DFT results

Calculations on a neutral tin vacancy defect (VSn) in SnGeSi4N8 in No. 82 (calculated in a cell of 56 atoms) with r2SCAN (remark: doubtful: two programs disagree under PBEsol) yield a max. atomic spin moment ms of 0.564 Bohr magnetons.
Calculations on BaAu2GaAl in P4/nmm with optB86b-vdW yield an electronic density of states near the Fermi level (within about 0.2 eV) of 0.588 states/eV per atom.
Calculations on Al8Rh2Eu2SiGe3 in No. 107 with r2SCAN (remark: doubtful: it includes the strain energy of another functional's geometry) yield an enthalpy of formation of -0.66 eV atom⁻¹.
Calculations on a sheet of Sn2S2SeTe in Pm (1 layer) with HSE06+D3(BJ) (remark: doubtful) yield a valence band maximum below the vacuum level of 6.07 eV.
With PET-OMat-S (machine-learned potential), we obtain for Hg4S2SeTe in No. 38 a volume of 30.3 Å3/atom.
Calculations on a neutral strontium vacancy defect (VSr) in SrLi2SiO4 in No. 121 (calculated in a cell of 32 atoms) with WC yield a calculated widest band gap in the vicinity of the Fermi level of 5.084 eV and a calculated occupied-unoccupied gap of 0.000 eV.
With PET-OMAD-S (machine-learned potential), we obtain for bismuth-site silicon (SiBi) in Bi2CaLi2Na2 in No. 166 (on 1 of 8 sublattice sites) a substitutional energy of 1.86 eV.
Calculations on a neutral cobalt vacancy defect (VCo) (site 2 of 3) in NiCo6Si7 in No. 12 (calculated in a cell of 28 atoms) with PBEsol yield an average outward relaxation of the first-neighbor shell around the defect of -0.086 Å and a maximum host-atom displacement Δr_max of 0.244 Å.
With HSE12s, we obtain for Re substituting for Ge in In2Ge2O7 in Fd-3m (1 in 8) (remark: doubtful) a calculated widest band gap in the vicinity of the Fermi level of 1.722 eV. When undoped In2Ge2O7 (C2/m) is measured, the band gap is 4.43 eV.
With HSE06, we obtain for GaFe5 in No. 12 a volume of 12.7 Å3/atom.
With r2SCAN, we obtain for Sr2Ag4SnGe3 in C222 an electronic density of states near the Fermi level (within about 0.4 eV) of 0.395 states/eV per atom.
With r2SCAN, we obtain for W substituting for Zr in Zr2NiZn3 in P63/mmc (1 in 12) a substitutional energy of 1.55 eV.